compound, symmetry, method, result
rhombohedral Y3Ir8Zn, "R3m, #160", r2SCAN, ε1 at 633 nm -12; imaginary part of the dielectric function at 633 nm 43
trigonal Y2Ag6Al, "P-3m1, #164", r2SCAN, absorptive part of the interband relative permittivity at 3 eV 4.2; absorptive part of the interband relative permittivity at 5 eV 7.1
Ti3NiIr2ZnAl2, Amm2, r2SCAN, rigidity modulus 81.1 GPa; Young's modulus 212 GPa; Poisson's coefficient ν 0.31; density ρ 8.94 g/cm^3; incompressibility K 181 GPa; universal anisotropy index A^U 0.04
orthorhombic TiO(SO4)·H2O, "P2_12_12_1, #19", r2SCAN, volume per atom 10.8 Å³ per atom
tetragonal Cs2SCl4, "I4/mmm, #139", r2SCAN+rVV10, energy separation between the two highest valence bands 0.78 eV
tetragonal Sr2MgAu3In4, "P-4m2, #115", r2SCAN, density of states at the Fermi level 0.48 per eV per atom
trigonal RhPtBi2, "P-3m1, #164", r2SCAN, CIELAB lightness 83; CIELAB a* 2; CIELAB yellow-blue coordinate b* 7; C* (CIELAB color) 8
rhombohedral La3AsO3, "R-3, #148", r2SCAN, electric field gradient (EFG) Vzz at lanthanum nuclei 14.9 ×10²¹ V/m²; asymmetry parameter of the electric field gradient at La 0.73; magnitude of e²qQ/h at the La site 74.4 MHz; highest-frequency La NQR line 15.1 MHz; electric field gradient (EFG) Vzz at arsenic nuclei -0.84 ×10²¹ V/m²; asymmetry parameter of the electric field gradient at As 0.00
orthorhombic Cm4O3Br4, "Pmm2, #25", r2SCAN+rVV10, total moment μ_tot 0.00 μB per formula unit
tetragonal LaCo2Ga2B, "P4/mmm, #123", r2SCAN, electric field gradient (EFG) Vzz at lanthanum nuclei -8.70 ×10²¹ V/m²; asymmetry parameter of the electric field gradient at La 0.00; magnitude of e²qQ/h at the La site 43.3 MHz; highest-frequency La NQR line 9.29 MHz; electric field gradient (EFG) Vzz at cobalt nuclei 2.76 ×10²¹ V/m²; asymmetry parameter of the electric field gradient at Co 1
orthorhombic Sr3Mg4In4, "Immm, #71", r2SCAN, rigidity modulus 23.1 GPa; Young's modulus 56.9 GPa; Poisson's coefficient ν 0.23; density ρ 4.22 g/cm^3; incompressibility K 35.5 GPa; universal anisotropy index A^U 0.41
rhombohedral HgSbI3, "R-3, #148", r2SCAN+rVV10, magnitude of e²qQ/h at the I site 750 MHz; highest-frequency I NQR line 221 MHz